Na₂Cu₅Si₄O₁₄ (P1̄) | Boltzmann equation in r2SCAN+U | proportion of κ_lat due to intermode phonon tunnelling at room temperature (Boltzmann transport, r²SCAN+U): 9.72 % | r2SCAN+U BTE mode-averaged phonon linewidth normalized by frequency at room temperature: 1.98 %
Cd4ZnO5 (Cmc21), temperature: 300 | Boltzmann equation in the hybrid HSE06 | average κL at room temperature (HSE06, BTE): 8.16 W/m-K | lattice thermal conductivity along the least conductive direction at room temperature (BTE, HSE06): 5.52 W/m-K | lattice thermal conductivity anisotropy ratio κ_max/κ_min at room temperature (BTE, HSE06): 2.03 | HSE06 mean relative line width of the phonon modes at room temperature from the Peierls-Boltzmann equation: 1.16 %
potassium rhodium arsenide (KRh₂As₂) (I4/mmm) | r2SCAN+rVV10 | total magnetic moment per atom: 0.00 μB/atom
Nd2O2(CO3) (Cmcm) | r2SCAN+rVV10 (remark: 4f moments left out) | total magnetic moment per atom: 0.00 μB/atom